Calculated properties

We ran r2SCAN on a (10-10)-oriented trigonal Nb4V2C3 surface [P31m] (d_slab = 4.6 Å) and found that its vacuum work function is 3.38 eV. We ran HSE06 on the (0001) surface of WNi3 [P63/mmc] (8.4 Å film) and found that its vacuum work function is 5.23 eV. When the (100) surface of MgRh2Ni [I-4m2] (7.5 Å film) is calculated with LDA, the vacuum work function is 4.69 eV. We ran HSE06 on the (110) surface of Sc4RuAg3 [P4/mmm] (6.9 Å film) and found that its vacuum work function is 3.62 eV. When a (101)-oriented tetragonal Mg4HfAg5 surface [P4/mmm] (d_slab = 12.5 Å) is calculated with BEEF-vdW, the vacuum work function is 4.02 eV. We ran PBEsol on Cl substituting for S (next to 2 Mo and 1 V) in a sheet of MoVS4 (1 in 24) (remark: doubtful) and found that its vacuum work function is 5.84 eV. When a (100)-oriented tetragonal BaNiAuP surface [P4/nmm] (d_slab = 5.8 Å) is calculated with MVS, the vacuum work function is 3.01 eV. When the (10-10) surface of MnGe [P6/mmm] (15.9 Å film) is calculated with HISS (remark: doubtful), the vacuum work function is 4.42 eV.